DFT results

Task: estimate the one-shot HSE06 on r²SCAN+rVV10 orbitals and geometries result for a slab model of the orthorhombic Pca21 HfO2 (011) surface (free-standing, 8 cation layers) (biaxially strained by +1.5%, bare surfaces, polar axis [001]) (remark: not checked against measurements; it may have no barrier to the lower form; only metastable; the k-mesh can miss a band edge).
Answer: electron affinity (from the bulk band edge, polarization's positive face) -0.02 eV and electron affinity (from the bulk band edge, polarization's negative face) 1.70 eV

Task: estimate the HSE06 on r²SCAN+rVV10 geometries result for a free-standing (110) film of 3 cation layers cut from monoclinic (P21/c) ZrO2 (bare) (remark: not checked against measurements; the k-mesh can miss a band edge).
Answer: electron affinity (from the bulk band edge, face with the higher vacuum level) 1.51 eV and electron affinity (from the bulk band edge, face with the lower vacuum level) 1.39 eV

Task: estimate the r²SCAN+rVV10 result for a slab model of the orthorhombic Pca21 Hf0.5Zr0.5O2 (001) surface (free-standing, 6 cation layers) (polar axis c, Hf and Zr in alternate planes, at +1.5% biaxial strain, with 1 × (OH⁻ added on the positive face and H⁺ added on the negative face) per 27 Å² cell) (remark: not checked against measurements; sensitive to the arrangement of H; the k-mesh can miss a band edge).
Answer: electron affinity (from the bulk band edge, polarization's positive face) 2.34 eV and electron affinity (from the bulk band edge, polarization's negative face) 1.99 eV